DFT results

Formula  System  Theory  Remark  Result
α-cristobalite SiO2(101) with 4.9 single silanols per nm²  band of the symmetric Ga-C stretch of CH3 bonded to Ga (mixed with the Ga-O stretch of O bonded to Ga and Si; motion of the slab's own bonds; 2 modes per cell) at the reacting site after the step O-SiMe3* + GaMe3 → O-GaMe2* + SiMe4 (earlier: SiMe3(NMe2) binds at O-H and loses NMe2 as HNMe2), 1.6 nm² cell  PBEsol  the product may have lower forms  mean length of the stretching bonds 1.941 Å
adsorbate-free (1̄11) face of monoclinic-phase HfO₂  band of the antisymmetric Hf-O stretch of O bonded to four Hf (mixed with the antisymmetric Hf-O stretch of O bonded to three Hf; one mode per cell) at the reacting site after the step HfCl4 → HfCl3* + Cl*, computational cell 1.3 nm² in area  rev-vdW-DF2  the product may have lower forms  mean length of the stretching bonds 2.239 Å
adsorbate-free Ru(0001)  band of the symmetric Ru-O stretch of O bonded to C and two Ru (mixed with the skeletal bend at Ru bonded to O and 9 Ru; one mode per cell) at the reacting site after the step OMe* → H2C=O* + H* (earlier: OMe is adsorbed alone), computational cell 1.0 nm² in area  PBEsol  the product may have lower forms  mean length of the stretching bonds 2.118 Å
a-Si₃N₄ with NH₂ and NH surface densities of 4.3 and 4.3 nm⁻²  band of the antisymmetric Si-N stretch of N bonded to Hf and three Si (the higher in wavenumber of 2 such; 2 modes per cell) at the reacting site after the step N-H* + HfCl4 → N-HfCl3* + HCl, computational cell 1.2 nm² in area  r²SCAN+rVV10  one small patch, and a learned potential made the glass; the product may have lower forms  mean length of the stretching bonds 1.777 Å; Cartesian force constant between the bond's two atoms (along the bond) 12.0 eV/Å²; share of the named motion in the band 46 %
(2×1)-reconstructed Si(100) surface with each dimer atom capped by a single H  band of the symmetric C-H stretch of CH3 bonded to C (4 modes per cell) at the reacting site after the step Si-H* + Ir(acac)3 → Si-Ir(acac)2* + Hacac, computational cell 1.2 nm² in area  PBEsol  the product may have lower forms  mean length of the stretching bonds 1.104 Å